TiB2 (titanium diboride) (P6/mmm), AlB2-type, uniaxial tension along [0001], other stress components relaxed; r²SCAN; strain energy (at 1% tensile strain) 1.2 meV/atom; strain energy (at 2.5% tensile strain) 7.1 meV/atom; strain energy (at 5% tensile strain) 27.4 meV/atom; strain energy (at 7.5% tensile strain) 59.5 meV/atom; strain energy (at 10% tensile strain) 101.8 meV/atom; strain energy (at 12.5% tensile strain) 153.1 meV/atom